1. In3Al2N2P3 [R3m], -1.2% uniaxial strain along [1-100]: r²SCAN lattice parameter along the a axis 3.762 Å, unit-cell parameter c 46.55 Å, mass density 4.496 g cm⁻³, mean nearest-neighbour (NN) spacing 2.211 Å, shortest Al–X distance (X in the first shell) 1.870 Å, distance from Al to its farthest first-shell neighbor 2.346 Å
2. Au3Ag [Pmm2]: r²SCAN lattice parameter along the a axis 2.897 Å, unit-cell edge length b 4.826 Å, unit-cell parameter c 5.009 Å, mass density 16.57 g cm⁻³, mean nearest-neighbour (NN) spacing 2.889 Å
3. Al2Se2Te [I41md]: r²SCAN lattice parameter along the a axis 7.319 Å, unit-cell parameter c 10.79 Å, mass density 3.902 g cm⁻³, mean nearest-neighbour (NN) spacing 2.446 Å, shortest Te–X distance (X in the first shell) 2.571 Å, distance from Te to its farthest first-shell neighbor 2.571 Å
4. BeZn3Te4 [I-42m], +1% biaxial strain in the (001) plane: r²SCAN lattice parameter along the a axis 6.062 Å, unit-cell parameter c 11.86 Å, mass density 5.455 g cm⁻³, mean nearest-neighbour (NN) spacing 2.542 Å, shortest Te–X distance (X in the first shell) 2.477 Å, distance from Te to its farthest first-shell neighbor 2.666 Å
5. Cd5SeTe4 [R3m], -3% biaxial strain in the (0001) plane: HSE lattice parameter along the a axis 4.446 Å, unit-cell parameter c 57.46 Å, mass density 5.831 g cm⁻³, mean nearest-neighbour (NN) spacing 2.754 Å, shortest Te–X distance (X in the first shell) 2.790 Å, distance from Te to its farthest first-shell neighbor 2.835 Å
6. BaMg2N2 [P-3m1], at 6 GPa: r²SCAN lattice parameter along the a axis 3.596 Å, unit-cell parameter c 6.602 Å, mass density 4.805 g cm⁻³, mean nearest-neighbour (NN) spacing 2.286 Å, shortest Mg–X distance (X in the first shell) 2.147 Å, distance from Mg to its farthest first-shell neighbor 2.175 Å
7. In4Al2AsSb5 [P3m1]: r²SCAN lattice parameter along the a axis 4.496 Å, unit-cell parameter c 22.00 Å, mass density 5.161 g cm⁻³, mean nearest-neighbour (NN) spacing 2.707 Å, shortest As–X distance (X in the first shell) 2.643 Å, distance from As to its farthest first-shell neighbor 2.714 Å
8. Ag2HgSnS3Se [Cm]: r²SCAN lattice parameter along the a axis 8.290 Å, unit-cell edge length b 8.165 Å, unit-cell parameter c 7.298 Å, mass density 5.781 g cm⁻³, mean nearest-neighbour (NN) spacing 2.490 Å, cell angle beta (conventional cell) 124.3 °
9. Cu3Ni [R-3m]: r²SCAN lattice parameter along the a axis 7.966 Å, unit-cell parameter c 2.439 Å, mass density 9.267 g cm⁻³, mean nearest-neighbour (NN) spacing 2.439 Å
10. Al2GeS [I-42d], -1% biaxial strain in the (110) plane: HSE lattice parameter along the a axis 5.560 Å, unit-cell parameter c 11.21 Å, mass density 3.040 g cm⁻³, mean nearest-neighbour (NN) spacing 2.407 Å, shortest Ge–X distance (X in the first shell) 2.412 Å, distance from Ge to its farthest first-shell neighbor 2.420 Å
11. CoTe5 [P2/m]: GGA-PBEsol lattice parameter along the a axis 3.873 Å, unit-cell edge length b 5.878 Å, unit-cell parameter c 7.414 Å, mass density 7.067 g cm⁻³, mean nearest-neighbour (NN) spacing 2.756 Å, cell angle beta (conventional cell) 104.0 °
12. Mn2As3P5 [P1]: r²SCAN lattice parameter along the a axis 5.256 Å, unit-cell edge length b 5.985 Å, unit-cell parameter c 5.993 Å, mass density 5.156 g cm⁻³, mean nearest-neighbour (NN) spacing 2.271 Å
13. Cd2ZnSe3 [Cm]: r²SCAN lattice parameter along the a axis 7.299 Å, unit-cell edge length b 4.217 Å, unit-cell parameter c 10.43 Å, mass density 5.455 g cm⁻³, mean nearest-neighbour (NN) spacing 2.552 Å, average distance between Cd and its 4 nearest neighbours 2.631 Å
14. BaTiAs2 [P63/mmc], +1.2% biaxial strain in the (0001) plane: r²SCAN lattice parameter along the a axis 4.012 Å, unit-cell parameter c 14.37 Å, mass density 5.557 g cm⁻³, mean nearest-neighbour (NN) spacing 2.814 Å, shortest As–X distance (X in the first shell) 2.674 Å, distance from As to its farthest first-shell neighbor 2.674 Å
15. mercurous iodide [I4/mmm]: HSE06+D3 (remark: doubtful: two programs disagree under rev-vdW-DF2) lattice parameter along the a axis 5.049 Å [lab value: a = 4.93, c = 11.63 Å (HgCl type)]
16. NbW2Mo9 [Immm]: r²SCAN lattice parameter along the a axis 4.478 Å, unit-cell edge length b 8.946 Å, unit-cell parameter c 9.497 Å, mass density 11.56 g cm⁻³, mean nearest-neighbour (NN) spacing 2.722 Å, shortest W–X distance (X in the first shell) 2.730 Å